Calculated properties

Formula & Space group & Theory & Result \\
\hline
CoCuAl6Te2 & P4mm & r2SCAN+rVV10 & formation energy -0.3 eV atom⁻¹ \\
LiP & P3$_{2}$21, #154 & r2SCAN+D4 & lowest zone-center optical phonon frequency -115 cm^-1; highest zone-centre phonon wavenumber with the longitudinal-optical (LO) correction 452 cm^-1 \\
PaPt$_{4}$Th & I4mm, #107 & r2SCAN & volumetric mass density 16.89 g/cm^3; decomposition energy (negative if stable) -6 meV per atom; crystal binding energy relative to isolated atoms 7.09 eV atom⁻¹; total density of states (TDOS) at E$_{F}$ 0.31 per eV per atom \\
O$_{5}$Pb$_{2}$Te & C2/c, #15 & r2SCAN, averaged at 300 K & average effective mass of holes 1.58 m_e \\
Ge$_{2}$Os$_{2}$Th & I4/mmm, #139 & r2SCAN with the coupling to phonons & γ (r2SCAN) 8.24 mJ/(mol K²) \\
P$_{2}$Rh$_{5}$ScTi & P4/mmm, #123 & r2SCAN & net magnetization 0.0 μB/atom \\
PdSrZn$_{2}$ & Cmcm, #63 & r2SCAN, for the best-conducting or the mean polarisation & ħω_p of the lowest plasmon (most conductive polarisation or polarisation average) 10.41 eV \\
Ba$_{2}$BiNaO & P4/mmm, #123 & r2SCAN+rVV10 & volumetric mass density 6.01 g/cm^3; decomposition energy (negative if stable) 13 meV per atom; crystal binding energy relative to isolated atoms 3.90 eV atom⁻¹ \\
CaCd$_{2}$Mg & Fm$\bar{3}$m, #225 & r2SCAN & total solar absorptance of a smooth, flat surface 26 %; plasmonic figure of merit −ε′/ε″ at 350 nm 0.79; reflectance R at λ = 350 nm 58 %; luminous transmittance in daylight (10 nm film) 38 %; polarised reflectance contrast ΔR at 350 nm 0 points; ω$_{p}$,mid/ω$_{p}$,max (principal values) 1 \\
Li2S & P42/mnm & time-dependent LDA & position of the main maximum of −Im(1/ε) in TD-DFT 15.1 eV \\
Ca$_{2}$MgN$_{3}$Ni$_{3}$ & C2/c, #15 & a learned potential, Reuss's bound at 300 K, on a structure that the potential relaxed and DFT didn't & MLFF Reuss bound on the bulk modulus at T = 300 K 98.9 GPa \\
AuNa$_{3}$O & Pm$\bar{3}$m, #221 & r2SCAN & volumetric mass density 5.01 g/cm^3; decomposition energy (negative if stable) 37 meV per atom; crystal binding energy relative to isolated atoms 2.82 eV atom⁻¹ \\